Simulation summary

NaCuAlF6 (space group C2/c) by r²SCAN+U → mean Bader atomic volume of sodium 8.3 Å^3, mean Bader atomic volume of copper 9.0 Å^3, mean Bader atomic volume of aluminum 3.0 Å^3, mean Bader atomic volume of fluorine 14.5 Å^3
Cs3KS4 (space group Immm) by r²SCAN+rVV10 → mean Bader atomic volume of cesium 39.6 Å^3, mean Bader atomic volume of potassium 22.2 Å^3, mean Bader atomic volume of sulfur 34.8 Å^3